{"compound": "step Ir(C8H12)* + O* → Ir(cyclo-CCH2CH2CHCHCH2CH2CH)* + OH* on Ir(100)", "system": "cod: 1,5-cyclooctadiene", "method": "rev-vdW-DF2", "remark": "this method puts whole depositions too far uphill", "reaction energy (each species adsorbed separately) [eV]": -0.27}
{"compound": "bare monoclinic ZrO2(-111)", "system": "ligand transfer O* + BBr3 → O-BBr2* + Br*, which hands Br to a top Zr atom (originally bonded to 6 O), 1.33 nm² cell", "method": "ωB97M-V//r2SCAN+rVV10", "remark": "not checked against measurements; the ligand ends on another atom", "reaction energy (from the separated reactants to the product) [eV]": -3.53}
{"compound": "RuAl(110) with a terrace F coverage of 9.0 nm⁻²", "system": "etch step *RuF3 + *F → RuF4(g) (the Ru is an adatom, and takes F from the terrace), 1.00 nm² cell", "method": "rev-vdW-DF2//r2SCAN+rVV10", "remark": "not checked against measurements; includes a rearrangement of the surface; its electronic state is in doubt; other bonds change too; r2SCAN+rVV10's magnetism here may be an artefact; the initial surface has a lower form", "reaction energy (to the adsorbed products, before desorption) [eV]": 0.71}
{"compound": "vitreous WO3", "system": "reaction W-O + H2O → W-OH + H-O of one molecule with one W-O bond, at one 2.06 Å bond picked for a low transition state, with the attacked W bonded to 6 O, and the leaving O to 2 W at an angle of 105° to the bond", "method": "rev-vdW-DF2 on r2SCAN+rVV10 geometries", "remark": "the same calculation in r2SCAN+rVV10 missed its lab check on reaction energies; a learned potential made the glass; other bonds change too; its cells are open ones, with large voids; the search is unsure in glasses with a metal; the molecule falls apart with no barrier; includes a lasting rearrangement of the glass", "reaction energy (from the free gas and the empty glass, negative if favourable) [eV]": -0.66}